Calculated properties

Formula & Symmetry & System & Theory & Remark & Result \\
\hline
bare TiN (100) substrate & - & surface Ti atom (bonded to 5 N, and to N of the adsorbate; 0.2 Å below the adsorbate-free surface's top heavy atom) beside reacted trisilylamine (rearranged), adsorbed at an areal density of 0.86/nm² & r2SCAN+rVV10 & other products may be lower & shortest Ti–N bond length 2.00 Å; maximum Ti–N bond length 2.30 Å; interatomic distance of the Ti-N bond (substrate to adsorbate) 2.21 Å \\
amorphous oxide with a metal composition of In:Ga:Zn = 10:1:1 & - & In atom (bonded to 6 O at 2.13 to 2.40 Å), quenched structure 4, no defects & r2SCAN & such values missed their lab check, which had only other elements; a learned potential made the glass & ¹¹⁵In NQCC (C_Q) 202 MHz; quadrupolar asymmetry parameter η$_Q$ 0.28 \\
aqueous-phase transformation of octahedral [AlCl(OH)(H2O)4]⁺ (S = 0) into trigonal bipyramidal [AlCl(OH)(H2O)3]⁺ (S = 0) & - & water gained or lost referenced to the liquid & PBE0-D3(BJ)/SMD//B3LYP-D4 with no outer waters & not checked against measurements & ΔG⦵ at 25 °C 8.3 kJ mol⁻¹ \\
NH$_2$/NH-terminated amorphous Si$_3$N$_4$ (4.3 NH$_2$/nm², 4.3 NH/nm²) & - & reaction [C2H3O2]* + HfCp(OMe)3 → OMe* + [C2H3O2]Hf(C5H5)(OMe)2 (HfCp(OMe)3 = (cyclopentadienyl)trimethoxohafnium) at a full inhibitor layer of acetic acid (bound by AcOH + NH2* → C2H3O2* + NH3; 4.3 per nm²), slab cell with a surface area of 1.16 nm² & HSE06-D3(BJ)//r2SCAN+rVV10 & not checked against measurements; a higher saddle may lie on the way; from a constrained structure, not a true saddle; its edge-sharing tetrahedra may be unusually reactive; one patch of a glass that a learned potential made; the slab has a lower form & ΔE‡ relative to the separated reactants 0.72 eV; activation barrier relative to the adsorbed state 1.43 eV \\
a-SiO$_2$ (4.1 OH/nm²) & - & reaction O-[C3H9Si]* + Hf(OtBu)4 → O-Hf(OtBu)3* + [C3H9Si]OtBu (Hf(OtBu)4 = tetrakis(tert-butoxo)hafnium) at a full inhibitor layer of (dimethylamino)trimethylsilane (bound by SiMe3(NMe2) + H* → SiC3H9* + C2H7N; 2.8 per nm²), less one molecule per cell,, slab cell with a surface area of 1.45 nm² & HSE06-D3(BJ)//r2SCAN+rVV10 & not checked against measurements; one patch of a glass that a learned potential made; the slab has a lower form & ΔE‡ relative to the separated reactants 2.27 eV; activation barrier relative to the adsorbed state 3.27 eV; reaction energy with the products still adsorbed, referenced to the separated reactants 1.72 eV; ΔE, separated reactants → separated products 0.01 eV \\
a-Ga$_2$O$_3$ & - & Ga atom (bonded to 5 O; 3.38 Å from the defect) at interstitial H (charge +1; as a hydroxyl; nearest metals Ga at 2.4 Å, Ga at 2.5 Å, Ga at 2.8 Å, Ga at 3.3 Å and Ga at 3.3 Å) & r2SCAN & such values missed their lab check; a learned potential made the glass; includes a lasting rearrangement of the glass & ⁷¹Ga quadrupole coupling constant (C_Q) -21.1 MHz; quadrupolar asymmetry parameter η$_Q$ 0.12 \\
Ru(acac)2* + O* → Ru(CH$_3$C(O)CHC(CH$_2$)O)(acac)* + OH* on Ru(10$\bar{1}$1) & - & acac: acetylacetonate & r2SCAN+rVV10//rev-vdW-DF2 & the same calculation in rev-vdW-DF2 missed its lab check & E$_a$ relative to separately adsorbed reactants 1.05 eV \\
ZrB2 & P6/mmm & AlB2-type structure, in shear on (0001) along [1-100], other stresses relaxed & r2SCAN & not checked against measurements; in r2SCAN an instability sets in before the peak & shear strain (engineering) at peak stress 28 % \\
cobalt disilicide & Fm$\bar{3}$m & fluorite structure, (001)[100] shear, other stress components relaxed & PBEsol & past the first instability in r2SCAN & Cauchy shear stress at 10.5% shear strain 7.00 GPa; Cauchy shear stress at 12.2% shear strain 7.38 GPa; Cauchy shear stress at 14% shear strain 7.56 GPa; Cauchy shear stress at 14.9% shear strain 7.61 GPa; Cauchy shear stress at 15.8% shear strain 7.71 GPa; Cauchy shear stress at 17.5% shear strain 8.09 GPa \\
reaction TiI4* + SiCl3* → TiI3* + SiCl3I* on Si-terminated C49-TiSi2(021) (axes a < c < b) & - & - & r2SCAN+rVV10//rev-vdW-DF2 & the same calculation in rev-vdW-DF2 missed its lab check; the surface itself rearranges; close to its periodic image, so may depend on the cell's size; further bonds break past the saddle & E$_a$ relative to separately adsorbed reactants 1.10 eV \\
aqueous conversion of [AsO2(HO2)2]⁻ (tetrahedral, singlet, ligand bound by 2 O, protonated at O ×2) to [As(HO2)2(OH)4]⁻ (octahedral, singlet, ligand bound by 2 O, protonated at O ×2) & - & balanced by liquid water; ligand, in any protonation state: peroxide & ωB97M-V/SMD//B3LYP-D4 with 12 explicit outer waters and a learned potential's vibrations & not checked against measurements; unsure by about 10 kJ/mol & ΔG⦵ at 25 °C 10.0 kJ mol⁻¹ \\
rutile cell of 16 TiO$_2$ formula units with 2 Ti replaced with Nd and 1 O atom removed & - & configuration: lowest energy found, geometry: stress-free, space group: P1, axes: ideal rutile with a ≤ b, single domain, 0 K, fixed strain & PBEsol & the same calculation in r2SCAN+rVV10 missed its lab check; the rutile cell is partly reconstructed; the rutile cell can't hold a distortion that may lower it; the cell is polar, so this may be a frozen ferroelectric's response; undoped rutile TiO2 comes out much too soft & minimum principal static relative permittivity 37.5; second-largest principal static dielectric constant 65.1; ε$_{static}$ (largest eigenvalue) 100 \\
amorphous Si$_2$N$_2$O with surface coverages of 1.7 nm⁻² for NH$_2$, 3.4 nm⁻² for OH and 3.4 nm⁻² for NH & - & reaction N-H* + HfCl4 → N-HfCl3* + HCl, slab cell with a surface area of 1.18 nm² & r2SCAN+rVV10 & its edge-sharing tetrahedra may be unusually reactive; one patch of a glass that a learned potential made; the slab has a lower form & r(Hf–N) for the bond formed, product structure 2.01 Å \\
monoclinic HfO2 & P21/c & Al on Hf's site next to a vacancy of O, charge -1, on the O site with 4 Hf at 2.14 to 2.25 Å, atom: O with 1 Al at 1.85 Å and 2 Hf at 2.03 to 2.13 Å, 1.9 Å from the defect & r2SCAN ΔSCF & such values missed their lab check & O 1s XPS chemical shift vs. the equivalent site in the defect-free crystal -0.34 eV; O 1s XPS chemical shift vs. the mean of all oxygen sites in the defect-free crystal -0.58 eV; O 1s initial-state CLS vs. the equivalent site in defect-free bulk -0.43 eV; core-hole screening component of the oxygen 1s XPS chemical shift vs. the same crystallographic site in the defect-free crystal 0.09 eV \\
formation of TiCl$_3$ and SiCl$_4$ from TiCl$_4$ and SiCl$_3$ via gas-phase abstraction & - & - & ωB97M-V//ωB97X-D3(BJ) & this method missed its lab check on transition metals' reaction enthalpies & ΔH of reaction at 298 K -118.4 kJ mol⁻¹; reaction Gibbs energy Δ$_r$G at 100 °C and 1 bar -116.2 kJ mol⁻¹; reaction Gibbs energy Δ$_r$G at 200 °C and 1 bar -115.4 kJ mol⁻¹; reaction Gibbs energy Δ$_r$G at 300 °C and 1 bar -114.5 kJ mol⁻¹; reaction Gibbs energy Δ$_r$G at 400 °C and 1 bar -113.5 kJ mol⁻¹ \\
a-Ta$_2$O$_5$ (4.7 OH/nm²) & - & (dimethylamino)trimethylsilane adsorbed, slab cell with a surface area of 1.27 nm² & transition-state theory on r2SCAN+rVV10 & not checked against measurements; one patch of a glass that a learned potential made; the slab has a lower form & Arrhenius activation energy for molecular desorption (250 °C) 1.19 eV; log₁₀ of the Arrhenius prefactor for desorption of the intact molecule, in s⁻¹, at 250 °C 20.0; log10 k$_{des}$ (k$_{des}$ in s⁻¹) for desorption of the intact molecule at 150 °C 5.8; log10 k$_{des}$ (k$_{des}$ in s⁻¹) for desorption of the intact molecule at 250 °C 8.5; log10 k$_{des}$ (k$_{des}$ in s⁻¹) for desorption of the intact molecule at 350 °C 10.4; log10 k$_{des}$ (k$_{des}$ in s⁻¹) for desorption of the intact molecule at 450 °C 11.7 \\